First-principles data

Zr2CoGe [P21/m], (001) surface, 6.9 Å film by r2SCAN+rVV10 → density of states within about 0.2 eV of the Fermi level 0.846 states/eV per atom
L12 Fe3Pt [Pm-3m], (311) surface, 4.4 Å film by PBEsol → density of states within about 0.2 eV of the Fermi level 0.991 states/eV per atom, spin polarisation near the Fermi level -60.91 %, largest spin moment on one atom 2.957 μB
Sc4HfAl2 intermetallic [R-3m], (11-20) slab, 9.6 Å slab by HSE06 → density of states within about 0.2 eV of the Fermi level 0.666 states/eV per atom
V2Se [P4/nmm] by rVV10 → density of states within about 0.2 eV of the Fermi level 0.887 states/eV per atom
Sc4Ru2PdGa intermetallic [R-3m], (11-20) slab, 4.5 Å slab by r2SCAN → density of states within about 0.2 eV of the Fermi level 0.763 states/eV per atom
MgIrZn2 intermetallic [I-4m2], (100) slab, 3.8 Å slab by LDA (remark: doubtful) → density of states within about 0.2 eV of the Fermi level 0.423 states/eV per atom
ScPd5Ag2, (100) film, about 8 Å thick ({110} on the underlying tetragonal axes), with Cu for the outermost Ag by PBEsol → density of states within about 0.2 eV of the Fermi level 0.612 states/eV per atom
ZrTa3Ga2 [Fmm2] by HISS → density of states within about 0.2 eV of the Fermi level 0.407 states/eV per atom
YNi2Cu intermetallic [R-3m], (11-20) slab, 4.0 Å slab by SOGGA → density of states within about 0.2 eV of the Fermi level 0.776 states/eV per atom
YZn3 intermetallic [Pnma], (001) slab, 9.9 Å slab by LDA → density of states within about 0.2 eV of the Fermi level 0.696 states/eV per atom
Pd3Ag [Pm-3m], (111) surface, 6.8 Å film by vdW-DF-cx (remark: doubtful) → density of states within about 0.2 eV of the Fermi level 1.434 states/eV per atom
Sc3AuAl2 [P4/mmm], (110) surface, 4.8 Å film by r2SCAN+SOC → density of states within about 0.2 eV of the Fermi level 1.037 states/eV per atom
TiV2, (110) film, about 9 Å thick by HSE06 → density of states within about 0.2 eV of the Fermi level 0.959 states/eV per atom
Y2TeS [R3m], (11-20) surface, 7.9 Å film by r2SCAN+rVV10 → density of states within about 0.2 eV of the Fermi level 0.649 states/eV per atom
InAl8 intermetallic [I4/mmm], (001) slab, 6.0 Å slab by PBEsol (remark: doubtful) → density of states within about 0.2 eV of the Fermi level 0.561 states/eV per atom
Pt2Pd2Ni5 intermetallic [C2/m] by PBEsol → density of states within about 0.2 eV of the Fermi level 1.576 states/eV per atom, spin polarisation near the Fermi level -65.26 %, shear modulus (Hill average) 88.79 GPa, Young's modulus (Hill average) 236.0 GPa, largest spin moment on one atom 0.800 μB, Poisson's ratio (Hill average) 0.329